crystal & space group & case & theory & remark & result \\
\hline
Co2PdSn4 & R-3m & +0.75% biaxial strain in the (0001) plane & r2SCAN & - & lowest optical phonon at the zone centre (negative if imaginary) 89.81 cm⁻¹ \\
ZrTaPt & P4/nmm & - & HSE06 & - & computed band gap 0.00 eV \\
Ca5OSe4 & I-4m2 & - & PBEsol & without LO-TO splitting & highest zone-center phonon 315 cm-1 \\
CaLaAgTe3 & P21/m & - & PBEsol & without LO-TO splitting & highest zone-center phonon 192 cm-1 \\
BaNi2P2 & I4/mmm & - & r2SCAN & - & volume 18.4 Å³/atom \\
zinc-blende CdTe & F-43m & +1% uniaxial strain along [001] & PBEsol & - & energy relative to the unstrained cell 0.199 meV/atom; uniaxial stress, positive in tension 0.247 GPa \\
GeHfO3 & P21/m & - & MS2 & doubtful & hole mass (harmonic mean over directions) 1.472 m_e \\
Zr4BN3 & Pm-3m & - & PBEsol & without LO-TO splitting & highest zone-center phonon 586 cm-1 \\